With r2SCAN+rVV10, we obtain for Cs2CdTeI2 [Imm2] a density of 4.12 g/cm³, an energy above competing phases of 190 meV/atom and a cohesive energy of 2.57 eV/atom.

With r2SCAN, we obtain for orthorhombic Fe$_5$B [Cmcm, #63] a density of 7.62 g/cm³, an energy above competing phases of 27 meV/atom, a cohesive energy of 5.01 eV/atom and a states at Fermi level of 0.47 per eV per atom.

With r2SCAN+rVV10, we obtain for ZnGeN2 [I-42d] a density of 6.13 g/cm³, an energy above competing phases of 5 meV/atom and a cohesive energy of 4.22 eV/atom.

When CuI (marshite, sphalerite type, F-43m) is measured, the density is 5.71 g/cm³ (299 K, X-ray diffraction). With vdW-DF-cx, we obtain for CuI [P3m1] a density of 6.00 g/cm³ and an energy above competing phases of 55 meV/atom.

With r2SCAN, we obtain for 2H-TaNaS$_2$ a density of 6.33 g/cm³, an energy above competing phases of 9 meV/atom and a cohesive energy of 5.10 eV/atom.

Calculations on trigonal MnCdS$_2$ [P3m1, #156] with r2SCAN yield a density of 4.10 g/cm³, an energy above competing phases of 19 meV/atom and a cohesive energy of 3.50 eV/atom.

Calculations on monoclinic BeNa$_2$GeO$_4$ [Pc, #7] with PBE yield a density of 3.37 g/cm³, an energy above competing phases of 12 meV/atom and a cohesive energy of 4.77 eV/atom.

Calculations on hexagonal PbTlCe [P6$_3$/mmc, #194] with PBE yield a density of 10.11 g/cm³, an energy above competing phases of 164 meV/atom, a cohesive energy of 3.28 eV/atom and a states at Fermi level of 2.75 per eV per atom.

With r2SCAN+U, we obtain for orthorhombic MnSeO$_3$ [Pnma, #62] a density of 4.87 g/cm³.

With r2SCAN, we obtain for tetragonal Al$_5$Nb [P4/nmm, #129] a density of 3.96 g/cm³, a cohesive energy of 4.33 eV/atom and a states at Fermi level of 0.259 per eV per atom.

With r2SCAN+rVV10, we obtain for orthorhombic LaK$_3$Sb$_2$ [Ibam, #72] a density of 3.15 g/cm³, an energy above competing phases of 69 meV/atom and a cohesive energy of 2.90 eV/atom.

Calculations on tetragonal AgCsF$_2$ [P4/nmm, #129] with r2SCAN+rVV10 yield a density of 5.63 g/cm³, an energy above competing phases of 54 meV/atom and a cohesive energy of 3.46 eV/atom.

With r2SCAN, we obtain for tetragonal BePt$_2$Mn [I4/mmm, #139] a density of 14.18 g/cm³, a cohesive energy of 5.24 eV/atom and a states at Fermi level of 0.146 per eV per atom.

With r2SCAN+U, we obtain for triclinic Mn$_2$LiGeO$_6$ [P-1, #2] a density of 4.58 g/cm³ and an energy above competing phases of 21 meV/atom.

Experimentally, TiS (P63/mmc) has a density of 4.57 g/cm³ (x-ray). Calculations on TiS [P63/mmc] with PBE yield a density of 4.47 g/cm³, an energy above competing phases of 49 meV/atom, a cohesive energy of 5.61 eV/atom and a states at Fermi level of 0.70 per eV per atom.

Calculations on trigonal BiAu$_2$I [P3m1, #156] with r2SCAN yield a density of 9.69 g/cm³, an energy above competing phases of 207 meV/atom, a cohesive energy of 2.57 eV/atom and a states at Fermi level of 0.60 per eV per atom.

Calculations on orthorhombic PdNi$_2$Lu$_6$ [Immm, #71] with r2SCAN yield a density of 10.71 g/cm³, an energy above competing phases of 12 meV/atom, a cohesive energy of 4.79 eV/atom and a states at Fermi level of 0.84 per eV per atom.

Calculations on TiVO4 [Pc] with r2SCAN+U yield a density of 4.96 g/cm³.

Calculations on monoclinic CH$_2$PN [Cm, #8] with r2SCAN+D4 yield a density of 1.18 g/cm³ and an energy above competing phases of 553 meV/atom.

Calculations on hexagonal Be$_5$CN$_2$ [P6$_3$mc, #186] with r2SCAN yield a density of 2.58 g/cm³, an energy above competing phases of 82 meV/atom and a cohesive energy of 5.31 eV/atom.

Calculations on rhombohedral Zr$_2$Sc$_3$P$_4$ [R-3m, #166] with r2SCAN yield a density of 4.17 g/cm³, an energy above competing phases of 118 meV/atom, a cohesive energy of 5.52 eV/atom and a states at Fermi level of 0.42 per eV per atom.

Calculations on orthorhombic Mn$_2$Ba$_5$O$_9$ [Imm2, #44] with PBE+U yield a density of 5.93 g/cm³.

Calculations on orthorhombic MnCs$_2$GeF$_6$ [Amm2, #38] with r2SCAN+rVV10 yield a density of 4.85 g/cm³, an energy above competing phases of 88 meV/atom and a cohesive energy of 4.25 eV/atom.

In the lab, Cu (Fm-3m) shows a density of 8.94 g/cm³ (ccp, 293 K) and a cohesive energy of 3.5 eV per atom (approximate value). With PBE, we obtain for Cu a density of 8.83 g/cm³, an energy above competing phases of -1 meV/atom, a cohesive energy of 3.52 eV/atom and a states at Fermi level of 0.31 per eV per atom.

Calculations on monoclinic Th$_4$Gd$_2$O$_{11}$ [Cm, #8] with r2SCAN yield a density of 9.13 g/cm³, an energy above competing phases of 46 meV/atom and a cohesive energy of 7.72 eV/atom.

With r2SCAN, we obtain for Fe2UO6 [C2/m] a density of 7.00 g/cm³, an energy above competing phases of 35 meV/atom and a cohesive energy of 5.88 eV/atom.

When LuCsO2 (phase not stated) is measured, the density is 7.8 g/cm³. With r2SCAN+rVV10, we obtain for rhombohedral LuCsO$_2$ [R-3m, #166] a density of 8.10 g/cm³, an energy above competing phases of -13 meV/atom and a cohesive energy of 5.71 eV/atom.

Calculations on ThAs2 [P4/nmm] with r2SCAN yield a density of 8.73 g/cm³, an energy above competing phases of 15 meV/atom, a cohesive energy of 5.10 eV/atom and a states at Fermi level of 0.298 per eV per atom.

Calculations on orthorhombic IrO$_2$H [Pmn2$_1$, #31] with r2SCAN yield a density of 11.07 g/cm³, an energy above competing phases of 114 meV/atom and a cohesive energy of 4.60 eV/atom.

With PBE, we obtain for monoclinic BiNaS$_2$ [C2/c, #15] a density of 4.99 g/cm³, an energy above competing phases of 23 meV/atom and a cohesive energy of 3.17 eV/atom.

With r2SCAN, we obtain for triclinic ZnCsBrCl$_3$ [P1, #1] a density of 3.02 g/cm³, an energy above competing phases of 34 meV/atom and a cohesive energy of 2.68 eV/atom.

Experimentally, TiBa2O4 (P21/c) has a density of 5.3 g/cm³ (pycnometric). Calculations on orthorhombic TiBa$_2$O$_4$ [Ama2, #40] with r2SCAN yield a density of 5.00 g/cm³, an energy above competing phases of 56 meV/atom and a cohesive energy of 6.10 eV/atom.